DFT results

Q: What does rVV10 give for a 2D form of SiSbSe3 (R-3) (1L)?
A: The ionization potential (IP) is 5.6 eV.

Q: What does r2SCAN+rVV10+SOC give for the (001) surface of PbF3 (Fm-3m) (13.5 Å film)?
A: The ionization potential (IP) is 8.4 eV.

Task: estimate the WC result for a (001) film of ZrO2 (about 8 Å thick).
Answer: ionization potential (IP) 7.0 eV

Task: estimate the HSE12s result for a 2D form of Al2B4N5P (R3) (layer count 2) (remark: doubtful).
Answer: ionization potential (IP) 6.2 eV